ωB97X-D3(BJ) run on gas-phase formation of WH4(O) and HF from WH3(O)F and H2 by protonolysis finished: Δ_rS(298 K, 1 bar) = 26.9 J/(mol K), ZPE contribution to the enthalpy of reaction = 6.7 kJ mol⁻¹